First-principles data

compound & system & method & remark & ⁹¹Zr dipolar hyperfine term T (A∥ = a$_{iso}$ + 2T) [MHz] \\
\hline
monoclinic ZrO$_{2}$ & Hf substituting for Zr complexed with C substituting for O, charge +3, spin 1/2, on the O site with 3 Zr at a mean 2.09 Å, about C1 symmetry, nucleus: Zr with 6 O at 2.06 to 2.21 Å and 1 C at 2.33 Å, 2.33 Å from the atom with the most spin & HSE06 & the isotropic part lacks core polarization & -12.0 \\